Calculated properties

monoclinic Ta<sub>4</sub>CN (C2/m), neutral Ta vacancy (VTa) (next to 1 C and 2 N), 36-atom supercell, referenced to the pure elements; r2SCAN+D3(BJ)-ATM (remark: doubtful: it includes the strain energy of another functional's geometry); E<sub>form</sub>: 3.39 eV
Rh3IrGe4 (Pm), neutral Ge vacancy (site 4 of 4), 32-atom cell, from the pure elements; vdW-DF-cx (remark: doubtful: it includes the strain energy of another functional's geometry); E<sub>form</sub>: 3.49 eV
orthorhombic Pd<sub>4</sub>Sr<sub>3</sub>Sb<sub>4</sub> (Pmmm), neutral Sr-on-Sb antisite (SrSb) (3-fold site), 33-atom supercell, referenced to the pure elements; AM05 (remark: doubtful: it includes the strain energy of another functional's geometry); E<sub>form</sub>: 1.40 eV
PtNi3GeSi3 (R3), neutral Si vacancy, 32-atom cell, from the pure elements; DFT (r2SCAN); E<sub>form</sub>: -1.41 eV
tetragonal Al<sub>2</sub>Ga<sub>5</sub>PAs<sub>6</sub> (I-4m2), neutral P self-interstitial (P<sub>i</sub>), 28-atom supercell, referenced to the pure elements; PET-OMat-S (machine-learned potential); E<sub>form</sub>: 2.53 eV
monoclinic Ti<sub>7</sub>CN<sub>6</sub> (C2/m), neutral N vacancy (VN) (site 2 of 3), 42-atom supercell, referenced to the pure elements; MACE-MPA-0 (machine-learned potential); E<sub>form</sub>: 2.68 eV
monoclinic VScO<sub>4</sub> (P2/c), neutral vanadium-on-Sc antisite, 48-atom supercell, referenced to the pure elements; mBEEF (remark: doubtful: it includes the strain energy of another functional's geometry); E<sub>form</sub>: 3.26 eV
CsVI3 (P63/mmc), neutral V vacancy, 30-atom cell, from the pure elements; r2SCAN+D3(BJ) (remark: not the ground state); E<sub>form</sub>: 1.54 eV
tetragonal Ga<sub>2</sub>AgRh<sub>2</sub> (P4/mbm), neutral Ga vacancy (VGa), 30-atom supercell, referenced to the pure elements; hybrid DFT (HSE06) (remark: doubtful: it includes the strain energy of another functional's geometry); E<sub>form</sub>: 2.96 eV
orthorhombic AlIn<sub>2</sub>Sc<sub>4</sub>N<sub>7</sub> (Imm2), neutral In-on-Sc antisite (InSc) (site 4 of 4), 28-atom supercell, referenced to the pure elements; DFT-PBEsol; E<sub>form</sub>: 4.73 eV
Zr4InGeN2 (P-6m2), neutral N interstitial, 32-atom cell, from the pure elements; BEEF-vdW (remark: doubtful: it includes the strain energy of another functional's geometry); E<sub>form</sub>: 0.52 eV
hexagonal SnBa<sub>3</sub>N (P6<sub>3</sub>/mmc), neutral Ba vacancy (VBa), 30-atom supercell, referenced to the pure elements; DFT (r2SCAN); E<sub>form</sub>: 2.99 eV